Calculated properties

formula	case	theory	remark	result
Ge–Ge bond scission by HF2⁻ in water for the germanium model cluster Ge(GeH3)(OH)2–GeH3	6 extra explicit H2O, [etchant] = 1 M, associative pathway	ωB97M-V/SMD//B3LYP-D4	this method missed its lab check; in ωB97M-V/SMD it lies below a neighboring minimum, so is no barrier from that side	Gibbs free energy of TS3 (H transfer) relative to the separated reactants at 25 °C 110.4 kJ/mol
HF2⁻-mediated V–O bond scission in the V2O5 model cluster VO(OH)2-OVO(OH)2 in water	pathway with the entering group first bound to the metal, at 1 M etchant with 3 more explicit waters	ωB97M-V/SMD//B3LYP-D4	this method missed its lab check; in ωB97M-V/SMD it lies below a neighboring minimum, so is no barrier from that side; includes the metal's uptake of water; the metal may hold too few waters; forms with a further bridge, which can be much lower, were left out	Gibbs free energy of TS3 (H transfer) relative to the separated reactants at 25 °C 2.6 kJ/mol
the aqueous cleavage of the Si-O bond of Si-OH at a corner of the cage Si4O6, whose other corners bear H (a cluster model of SiO2) by water (helped by H3PO4)	3 further explicit waters, etchant at 1 mol/L, associative path	ωB97M-V/C-PCM//B3LYP-D4	this method missed its lab check; in ωB97M-V/SMD it lies below a neighboring minimum, so is no barrier from that side	ΔG(separated reactants → TS3) at 25 °C with 2 H transfers in TS3 59.2 kJ/mol
silicon nitride wet-etch step in which H2O cleaves the Si-N bond of the model cluster SiF3-NHSiH3 in aqueous solution	with 1 more explicit water, in pure H2O, adduct-forming associative path	PBE0-D3(BJ)/SMD//B3LYP-D4	this method missed its lab check; no saddle was found, so a constrained structure stands in for it	G_rel of the 3rd TS (Si-N bond-breaking step, T = 25 °C, zero at isolated reactants) -5.7 kJ/mol
aqueous cleavage of the Si-O bond of Si(OH)2-O in the ring Si(OH)2O(SiH2O)3 (a cluster model of SiO2) by HF with HCl	3 extra explicit H2O, [preassociated etchant] = 1 M, associative mechanism	r²SCAN-D4/SMD//B3LYP-D4	this method missed its lab check; in ωB97M-V/SMD it lies below a neighboring minimum, so is no barrier from that side	Gibbs free energy of TS3 (H transfer) relative to the separated reactants at 25 °C 42.7 kJ/mol; Gibbs free energy of the fourth transition state (Si-O bond cleavage) relative to the separated reactants at 25 °C 45.0 kJ/mol
aqueous cleavage of the Ge-O bond of Ge(GeH3)3-OH (a cluster model of germanium) by HF2⁻	3 extra explicit H2O, [etchant] = 1 M, associative pathway	ωB97M-V/SMD//B3LYP-D4	this method missed its lab check; no saddle was found, so a constrained structure stands in for it	G_rel of the 3rd TS (Ge-O bond-breaking step, T = 25 °C, zero at isolated reactants) 23.3 kJ/mol
HF2⁻-induced splitting of the Zr–O bond in a water-solvated zirconium silicate cluster (ZrF3-OSi(OH)3)	pathway with the entering group first bound to the metal, at 1 M etchant with 3 more explicit waters	ωB97M-V/C-PCM//B3LYP-D4	this method missed its lab check; in ωB97M-V/SMD it lies below a neighboring minimum, so is no barrier from that side; includes the metal's uptake of water; the metal may hold too few waters; forms with a further bridge, which can be much lower, were left out	Gibbs free energy of TS3 (H transfer) relative to the separated reactants at 25 °C -163.9 kJ/mol
the aqueous cleavage of the Si-N bond of Si(OH)2F-NHSiH3 (a cluster model of silicon nitride) by OH⁻ with N(CH3)4⁺	3 further explicit waters, etchant at 1 mol/L, its parts already together, associative path	r²SCAN-D4/SMD//B3LYP-D4	this method missed its lab check; in ωB97M-V/SMD it lies below a neighboring minimum, so is no barrier from that side	Gibbs free energy of TS3 (H transfer) relative to the separated reactants at 25 °C -7.3 kJ/mol
HF2⁻-mediated Al–N bond scission in the AlN model cluster Al(OH)F(H2O)-NHAl(OH)2(H2O) in water	pathway with the entering group first bound to the metal, at 1 M etchant with 3 more explicit waters	r²SCAN-D4/SMD//B3LYP-D4	this method missed its lab check; no saddle was found, so a constrained structure stands in for it; includes the metal's uptake of water; the metal may hold too few waters; forms with a further bridge, which can be much lower, were left out	G_rel of the 3rd TS (Al-N bond-breaking step, T = 25 °C, zero at isolated reactants) -35.8 kJ/mol
the aqueous cleavage of the Si-N bond of Si(NH2)2(OH)-NHSiH3 (a cluster model of silicon nitride) by water	2 further explicit waters, in pure water, associative path	DLPNO-CCSD(T)/CBS//B3LYP-D4 plus ωB97M-V/SMD solvation	this method missed its lab check; in ωB97M-V/SMD it lies below a neighboring minimum, so is no barrier from that side	Gibbs free energy of TS3 (H transfer) relative to the separated reactants at 25 °C 42.8 kJ/mol
Ga–O bond-breaking reaction between the Ga silicate model cluster [Ga(OH)3-OSi(OH)3]⁻ and HF2⁻ in aqueous medium	pathway with the entering group first bound to the metal, at 1 M etchant with 3 more explicit waters	ωB97M-V/SMD//B3LYP-D4	this method missed its lab check; continuum solvation is poor at so high a charge; includes the metal's uptake of water; the metal may hold too few waters; forms with a further bridge, which can be much lower, were left out	G_rel of the 3rd TS (Ga-O bond-breaking step, T = 25 °C, zero at isolated reactants) 26.9 kJ/mol
OH⁻-mediated Si–N bond breaking in the Si(NH2)2(OH)-NHSiH3 cluster model of silicon nitride in water	6 extra explicit H2O, [etchant] = 1 M, associative pathway	ωB97M-V/C-PCM//B3LYP-D4	this method missed its lab check; in ωB97M-V/SMD it lies below a neighboring minimum, so is no barrier from that side	Gibbs free energy of TS3 (H transfer) relative to the separated reactants at 25 °C 11.6 kJ/mol
aqueous-phase Si–N bond scission by HF + H3O⁺ in the SiBN model cluster SiF3-NHBH2	3 extra explicit H2O, [preassociated etchant] = 1 M, associative mechanism	r²SCAN-D4/SMD//B3LYP-D4	this method missed its lab check; in ωB97M-V/SMD it lies below a neighboring minimum, so is no barrier from that side	G_rel of the 3rd TS (Si-N bond-breaking step, T = 25 °C, zero at isolated reactants) 13.6 kJ/mol
H2O2-mediated cleavage of the Zr–N bond in aqueous solution (O–O bond preserved, oxidised zirconium nitride surface modelled as a Zr(OH)3-NHZr(OH)3 cluster)	pathway with the entering group first bound to the metal, at 1 M etchant with 3 more explicit waters	LC-ωPBE-D3(BJ)/SMD//B3LYP-D4	this method missed its lab check; in ωB97M-V/SMD it lies below a neighboring minimum, so is no barrier from that side; includes the metal's uptake of water; the metal may hold too few waters; forms with a further bridge, which can be much lower, were left out	Gibbs free energy of TS3 (H transfer) relative to the separated reactants at 25 °C -159.1 kJ/mol
attack of aqueous F⁻, accompanied by NH4⁺, that breaks the Si–Si bond of the Si cluster model SiHF2-SiH3	3 extra explicit H2O, [preassociated etchant] = 1 M, associative mechanism	ωB97M-V/C-PCM//B3LYP-D4	this method missed its lab check; in ωB97M-V/SMD it lies below a neighboring minimum, so is no barrier from that side	ΔG(separated reactants → TS3) at 25 °C with 2 H transfers in TS3 32.5 kJ/mol
OH⁻-mediated Si–N bond breaking in the Si(OH)3-NHSiH3 cluster model of silicon nitride in water	with 1 more explicit water and 1 M etchant, adduct-forming associative path	LC-ωPBE-D3(BJ)/SMD//B3LYP-D4	this method missed its lab check; in ωB97M-V/SMD it lies below a neighboring minimum, so is no barrier from that side; with so few waters the separated reactants lie too high, so the etchant seems too reactive	Gibbs free energy of TS3 (Si-N bond cleavage and H transfer) relative to the separated reactants at 25 °C 20.3 kJ/mol
aqueous-phase reaction of OH⁻ with Si(SiH3)F2-SiH3 (Si cluster model) that breaks the Si-Si bond	no further explicit waters, etchant at 1 mol/L, associative path	ωB97M-V/C-PCM//B3LYP-D4	this method missed its lab check; in ωB97M-V/SMD it lies below a neighboring minimum, so is no barrier from that side; with so few waters the separated reactants lie too high, so the etchant seems too reactive	Gibbs free energy of TS3 (H transfer) relative to the separated reactants at 25 °C -123.8 kJ/mol